Computed values

- amorphous SiO2 with 4.1 OH per nm², carrying the product of Ru(chd)(CO)3 → Ru(chd)(CO)2* + CO, H2 adsorbed, 1.45 nm² surface unit cell: transition-state theory on HSE06-D3(BJ)//r2SCAN+rVV10 (remark: not checked against measurements; one patch of a glass that a learned potential made; the precursor's own reaction is doubtful; the slab has a lower form) common logarithm of k_des in s⁻¹ for the molecularly adsorbed species leaving intact at 150 °C 12.7, common logarithm of k_des in s⁻¹ for the molecularly adsorbed species leaving intact at 250 °C 12.6, common logarithm of k_des in s⁻¹ for the molecularly adsorbed species leaving intact at 350 °C 12.5, common logarithm of k_des in s⁻¹ for the molecularly adsorbed species leaving intact at 450 °C 12.4